We ran optB88-vdW//rev-vdW-DF2 on MoOCl4* → MoOCl3* + Cl* on Mo(110) precovered with 6.2 O/nm² (1.12 nm² cell) (remark: the same calculation in rev-vdW-DF2 missed its lab check on clean surfaces' barriers; no saddle, as the path falls straight to the products) and found that its energy of the proposed path's top relative to the gas-phase reactant is -4.74 eV.